Computed values

Within LAK on r2SCAN geometries, an O atom (bonded to 3 In and 1 Zn; 2.97 Å from the defect) at an O vacancy holding two H (charge +2; as one H on metal and a hydroxyl; the missing O was bonded to 2 In and 1 Ga; nearest metals Ga at 1.7 Å, In at 2.3 Å, In at 2.9 Å, In at 3.3 Å and Zn at 3.4 Å) in amorphous In-Ga-Zn oxide (In:Ga:Zn = 3:1:1) (remark: such values missed their lab check; a learned potential made the glass; includes a lasting rearrangement of the glass) is found to have an electric quadrupole coupling constant C_Q of the O-17 nucleus of -3.97 MHz.
Within LAK on r2SCAN geometries, an O atom (neighbours Ga at 1.84 Å (which has 4 O), In at 2.13 Å (5 O), In at 2.15 Å (5 O); 2.36 Å from the defect) at an O vacancy (charge 0; the missing O was bonded to 1 In, 1 Ga and 2 Zn; nearest metals Zn at 1.6 Å, Zn at 1.6 Å, In at 2.0 Å, Ga at 2.3 Å and Zn at 3.3 Å) in amorphous multicomponent oxide with In, Ga and Zn cations in a mole ratio of 2:1:3 (remark: such values missed their lab check; a learned potential made the glass; the sign means little, as η is near 1) is found to have an electric quadrupole coupling constant C_Q of the O-17 nucleus of -2.19 MHz and an EFG asymmetry parameter η of 0.99.
An O atom (bonded to 4 In; 3.25 Å from the defect) at interstitial H (charge -1; as H on metal; nearest metals Zn at 1.7 Å, In at 1.8 Å, In at 2.8 Å, In at 2.8 Å and Ga at 3.4 Å) in amorphous multicomponent oxide with In, Ga and Zn cations in a mole ratio of 3:1:2 was studied in r²SCAN (remark: such values missed their lab check; a learned potential made the glass; usually not the lowest form at this charge), where its electric quadrupole coupling constant C_Q of the O-17 nucleus equals 1.48 MHz and its EFG asymmetry parameter η equals 0.49.
Within r²SCAN, an O atom (bonded to 3 In at 2.08 to 2.10 Å) in amorphous multicomponent oxide with In, Ga and Zn cations in a mole ratio of 3:2:1 (pristine, quenched model 5) (remark: such values missed their lab check; a learned potential made the glass) is found to have an electric quadrupole coupling constant C_Q of the O-17 nucleus of 4.70 MHz and an EFG asymmetry parameter η of 0.02.
Within LAK on r2SCAN geometries, an O atom (bonded to 4 Zn; 3.55 Å from the defect) at interstitial H (charge -1; as a hydroxyl; nearest metals Zn at 2.4 Å, Ga at 2.6 Å, Zn at 2.6 Å, Ga at 2.6 Å and Zn at 3.0 Å) in amorphous Ga-Zn oxide (Ga:Zn = 1:2) (remark: such values missed their lab check; a learned potential made the glass; metals trap two of the electrons, and in HSE06 such forms are almost never as stable as charge +1) is found to have an electric quadrupole coupling constant C_Q of the O-17 nucleus of 1.12 MHz.
Within r²SCAN, an O atom (bonded to 2 In and 2 Zn at 1.93 to 2.16 Å) in amorphous In-Zn oxide (In:Zn = 5:1) (defect-free, quenched sample 7) (remark: such values missed their lab check; a learned potential made the glass) is found to have an electric quadrupole coupling constant C_Q of the O-17 nucleus of 1.07 MHz and an EFG asymmetry parameter η of 0.41.
Within HSE06 on r2SCAN geometries, an O atom (neighbours Ga at 1.88 Å (which has 4 O), Ga at 1.88 Å (5 O), In at 2.20 Å (5 O); 2.26 Å from the defect) at an O vacancy (charge +2; the missing O was bonded to 2 In and 2 Ga; nearest metals In at 2.0 Å, Ga at 2.3 Å, Ga at 2.4 Å, In at 2.5 Å and In at 3.5 Å) in amorphous In-Ga-O with In:Ga = 1:2 (remark: such values missed their lab check; a learned potential made the glass) is found to have an electric quadrupole coupling constant C_Q of the O-17 nucleus of 3.13 MHz and an EFG asymmetry parameter η of 0.57.
Within HSE06 on r2SCAN geometries, an O atom (bonded to 3 In and 1 Zn at 2.12 to 2.18 Å) in amorphous multicomponent oxide with In, Ga and Zn cations in a mole ratio of 10:1:1 (pristine, quenched model 7) (remark: such values missed their lab check; a learned potential made the glass) is found to have an electric quadrupole coupling constant C_Q of the O-17 nucleus of 2.72 MHz.
An O atom (bonded to 3 In and 1 Zn at 2.02 to 2.18 Å) in amorphous In-Ga-Zn oxide (In:Ga:Zn = 4:1:1) (defect-free, quenched sample 5) was studied in r²SCAN (remark: such values missed their lab check; a learned potential made the glass), where its electric quadrupole coupling constant C_Q of the O-17 nucleus equals -2.63 MHz and its EFG asymmetry parameter η equals 0.53.
An O atom (bonded to 3 Ga; 3.44 Å from the defect) at an O vacancy holding one H (charge +1; as H on metal; the missing O was bonded to 2 Ga and 2 Zn; nearest metals Zn at 1.9 Å, Ga at 1.9 Å, Zn at 2.4 Å, Ga at 2.4 Å and Zn at 3.4 Å) in amorphous Ga-Zn oxide (Ga:Zn = 2:1) was studied in LAK on r2SCAN geometries (remark: such values missed their lab check; a learned potential made the glass), where its electric quadrupole coupling constant C_Q of the O-17 nucleus equals 4.90 MHz.
Within LAK on r2SCAN geometries, an O atom (bonded to 2 Ga and 1 Zn; 2.82 Å from the defect) at interstitial H (charge -1; as a hydroxyl; nearest metals Zn at 2.4 Å, Zn at 2.5 Å, Ga at 2.6 Å, Ga at 2.8 Å and Zn at 3.0 Å) in amorphous Ga-Zn-O with Ga:Zn = 1:1 (remark: such values missed their lab check; a learned potential made the glass; metals trap two of the electrons; includes a lasting rearrangement of the glass) is found to have an electric quadrupole coupling constant C_Q of the O-17 nucleus of 4.41 MHz.
An O atom (bonded to 1 In, 1 Ga and 1 Zn; 3.80 Å from the defect) at an O vacancy (charge +2; the missing O was bonded to 1 In and 2 Ga; nearest metals Ga at 2.0 Å, In at 2.4 Å, Ga at 3.0 Å, Ga at 3.1 Å and Ga at 3.2 Å) in amorphous multicomponent oxide with In, Ga and Zn cations in a mole ratio of 1:2:1 was studied in LAK on r2SCAN geometries (remark: such values missed their lab check; a learned potential made the glass), where its electric quadrupole coupling constant C_Q of the O-17 nucleus equals -4.32 MHz.
Within LAK on r2SCAN geometries, an O atom (bonded to 1 In and 2 Ga; 3.11 Å from the defect) at an O vacancy (charge +2; the missing O was bonded to 1 In and 2 Ga; nearest metals Ga at 2.2 Å, Ga at 2.3 Å, In at 2.5 Å, Ga at 2.8 Å and Ga at 3.6 Å) in amorphous In-Ga-O with In:Ga = 1:1 (remark: such values missed their lab check; a learned potential made the glass) is found to have an electric quadrupole coupling constant C_Q of the O-17 nucleus of 3.73 MHz.
An O atom (bonded to 1 In and 3 Ga at 1.82 to 2.34 Å) in amorphous multicomponent oxide with In, Ga and Zn cations in a mole ratio of 1:4:1 (pristine, quenched model 3) was studied in HSE06 on r2SCAN geometries (remark: such values missed their lab check; a learned potential made the glass), where its electric quadrupole coupling constant C_Q of the O-17 nucleus equals -3.74 MHz.
Within r²SCAN, an O atom (bonded to 2 Ga and 1 Zn at 1.79 to 1.97 Å) (the lower in coupling of 2 such) in amorphous Ga-Zn-O with Ga:Zn = 5:1 (pristine, quenched model 3) (remark: such values missed their lab check; a learned potential made the glass) is found to have an electric quadrupole coupling constant C_Q of the O-17 nucleus of 4.71 MHz and an EFG asymmetry parameter η of 0.62.
Within LAK on r2SCAN geometries, an O atom (bonded to 2 In and 2 Ga; 3.61 Å from the defect) at an O vacancy with one H 3.5 Å away (charge -1; as H on metal; the missing O was bonded to 3 In and 1 Ga; the metals nearest to the vacant site are In at 1.6 Å, In at 1.8 Å, In at 2.2 Å, Zn at 3.5 Å and Ga at 3.6 Å) in am-InGaZnO4 (remark: such values missed their lab check; a learned potential made the glass; metals trap two of the electrons, and in HSE06 such forms are almost never as stable as charge +1; the sign means little, as η is near 1) is found to have an electric quadrupole coupling constant C_Q of the O-17 nucleus of -1.23 MHz.
Within r²SCAN, an O atom (neighbours Zn at 2.02 Å (which has 3 O), In at 2.16 Å (5 O), In at 2.20 Å (6 O), In at 2.24 Å (6 O); 3.2 Å from the defect) at interstitial H (charge -1; as H on metal; nearest metals Zn at 1.6 Å, Zn at 1.7 Å, In at 2.9 Å, In at 3.3 Å and Zn at 3.6 Å) in amorphous In-Zn-O with In:Zn = 2:1 (remark: such values missed their lab check; a learned potential made the glass; usually not the lowest form at this charge; includes a lasting rearrangement of the glass) is found to have an electric quadrupole coupling constant C_Q of the O-17 nucleus of -1.91 MHz and an EFG asymmetry parameter η of 0.67.
Within HSE06 on r2SCAN geometries, an O atom (bonded to 3 In and 1 Zn; 2.00 Å from the defect) at an O vacancy (charge +2; the missing O was bonded to 3 In and 1 Zn; nearest metals Zn at 1.8 Å, In at 2.5 Å, In at 2.7 Å, In at 2.7 Å and Zn at 3.0 Å) in amorphous In-Zn oxide (In:Zn = 1:1) (remark: such values missed their lab check; a learned potential made the glass; includes a lasting rearrangement of the glass) is found to have an electric quadrupole coupling constant C_Q of the O-17 nucleus of -3.06 MHz.
An O atom (bonded to 3 Ga; 3.69 Å from the defect) at an O vacancy (charge +2; the missing O was bonded to 3 Ga; nearest metals Ga at 1.9 Å, Ga at 1.9 Å, Ga at 2.0 Å, Ga at 3.5 Å and Ga at 3.6 Å) in amorphous In-Ga-O with In:Ga = 1:5 was studied in LAK on r2SCAN geometries (remark: such values missed their lab check; a learned potential made the glass), where its electric quadrupole coupling constant C_Q of the O-17 nucleus equals 4.51 MHz.
An O atom (bonded to 1 In and 2 Ga; 3.07 Å from the defect) at an O vacancy with one H 3.9 Å away (charge -1; as H on metal; the missing O was bonded to 1 In, 2 Ga and 1 Zn; the metals nearest to the vacant site are Zn at 1.5 Å, Ga at 1.8 Å, Ga at 2.1 Å, Zn at 2.6 Å and In at 3.6 Å) in amorphous In-Ga-Zn oxide (In:Ga:Zn = 2:3:1) was studied in HSE06 on r2SCAN geometries (remark: such values missed their lab check; a learned potential made the glass; metals trap two of the electrons, and in HSE06 such forms are almost never as stable as charge +1), where its electric quadrupole coupling constant C_Q of the O-17 nucleus equals 5.55 MHz.
Within HSE06 on r2SCAN geometries, an O atom (bonded to 2 In and 1 Zn at 1.93 to 2.12 Å) in amorphous In-Zn oxide (In:Zn = 1:3) (defect-free, quenched sample 5) (remark: such values missed their lab check; a learned potential made the glass) is found to have an electric quadrupole coupling constant C_Q of the O-17 nucleus of 4.92 MHz.
An O atom (bonded to 3 Ga; 3.34 Å from the defect) at interstitial H (charge -1; as a hydroxyl; nearest metals Ga at 2.5 Å, Ga at 2.6 Å, Ga at 3.1 Å, Ga at 3.1 Å and Ga at 3.2 Å) in am-Ga2O3 was studied in HSE06 on r2SCAN geometries (remark: such values missed their lab check; a learned potential made the glass; metals trap two of the electrons; includes a lasting rearrangement of the glass), where its electric quadrupole coupling constant C_Q of the O-17 nucleus equals 6.62 MHz.
Within r²SCAN, an O atom (bonded to 3 In and 1 Zn; 2.66 Å from the defect) at interstitial H (charge -1; as a hydroxyl; nearest metals Zn at 2.5 Å, Zn at 2.8 Å, In at 2.8 Å, In at 2.8 Å and Zn at 2.8 Å) in amorphous multicomponent oxide with In, Ga and Zn cations in a mole ratio of 5:1:3 (remark: such values missed their lab check; a learned potential made the glass; it may ionize in a larger cell; metals trap two of the electrons, and in HSE06 such forms are almost never as stable as charge +1; includes a lasting rearrangement of the glass) is found to have an electric quadrupole coupling constant C_Q of the O-17 nucleus of 3.19 MHz and an EFG asymmetry parameter η of 0.65.
An O atom (bonded to 3 Ga and 1 Zn; 2.96 Å from the defect) at an O vacancy with one H 2.6 Å away (charge -1; as H on metal; the missing O was bonded to 1 Ga and 3 Zn; the metals nearest to the vacant site are Ga at 1.5 Å, Zn at 1.7 Å, Zn at 1.8 Å, Zn at 3.0 Å and Ga at 3.3 Å) in amorphous multicomponent oxide with In, Ga and Zn cations in a mole ratio of 1:3:2 was studied in LAK on r2SCAN geometries (remark: such values missed their lab check; a learned potential made the glass; metals trap two of the electrons, and in HSE06 such forms are almost never as stable as charge +1), where its electric quadrupole coupling constant C_Q of the O-17 nucleus equals 2.85 MHz.